Simulation summary

[r2SCAN meta-GGA] +2 charge state of the peroxide created when holes self-trap in amorphous InGaZnO4 with its density lowered to 4.75 g/cm³, on atoms within a few Å of an O site at the top of the valence band, originally bonded to Zn at 1.91 Å, Zn at 1.98 Å, In at 2.06 Å (remark: a learned potential made the glass; not checked against measurements, and a related check on crystals missed; one site in one model; the holes would rather be in the valence band): transition level below conduction band (+2/0) = 1.81 eV, transition level above valence band (+2/0) = -0.21 eV
[r2SCAN meta-GGA] interstitial H in a non-crystalline In-Ga-Zn mixed oxide (In:Ga:Zn = 10:1:1 by moles of metal), 177-atom sample no. 2 (remark: a learned potential made the glass; not checked against measurements; the RPA puts such levels lower in energy): transition level below conduction band (+1/-1, between each charge's most stable site, counting only the hydride at -1) = -1.38 eV, transition level below conduction band (+1/-1, between each charge's most stable site) = -1.38 eV
[r2SCAN meta-GGA] N_O in a-In2O3, at an O site originally bonded to In at 2.15 Å, In at 2.17 Å, In at 2.20 Å, In at 2.33 Å (remark: a learned potential made the glass; not checked against measurements, and a related check on crystals missed; the RPA puts such levels lower in energy; one site in one model): transition level below conduction band (+1/-1) = 0.41 eV
[HISS] N on O's site in amorphous In-Ga-Zn oxide (In:Ga:Zn = 5:1:3), at an O site originally bonded to Zn at 1.99 Å, In at 2.05 Å, In at 2.09 Å (remark: a learned potential made the glass; not checked against measurements, and a related check on crystals missed; a single hole may be bound too weakly; one site in one model): transition level below conduction band (+1/0) = 1.83 eV, transition level below conduction band (0/-1) = 0.07 eV, transition level above valence band (+1/0) = 1.21 eV, transition level above valence band (0/-1) = 2.98 eV